formula, symmetry, case, method, result
Zn3Hg4STe6, R3m, -, Stillinger-Weber (force field), lowest ω_opt(Γ) (< 0 if imaginary) 18.51 1/cm
cyclododecasulfur (S), -, -, r2SCAN+D3(BJ), mh* (harmonic average over directions) 1.134 m_e
Ba2SrTlO, P4/mmm, -, HSE06 hybrid DFT, elastic modulus C33 64.32 GPa; elastic modulus C44 27.48 GPa; ν (Hill average) 0.239; longitudinal wave speed cL in a polycrystal 3.178 km s⁻¹; polycrystalline transverse sound velocity 1.862 km s⁻¹; ΘD (elastic) 194.0 K
Pb3Cd5S8, No. 156, -, HSE06 hybrid DFT, calculated Eg (direct) 2.239 eV
InGaAl3P5, No. 160, "+3.6% biaxial strain in the (0001) plane, other dimensions held", DFT-LDA, CBM effective mass 0.12 m_e
Mn5Pt2PdNi2, No. 123, -, MS-B86bl, density of states within about 0.2 eV of the Fermi energy 0.371 states/eV per atom; spin polarisation near the Fermi level -13.90 %; maximum site-projected spin moment 3.945 μB
CsKMoOF5, No. 44, +1% biaxial strain in the (010) plane, SevenNet-l3i5 (machine-learned potential), "strain energy Es 0.121 meV atom⁻¹; average in-plane normal stress (+ tensile, − compressive) 0.089 GPa"
FeCoMn, No. 62, -, r2SCAN meta-GGA, longest Fe–X distance (X = first-shell neighbor) 2.459 Å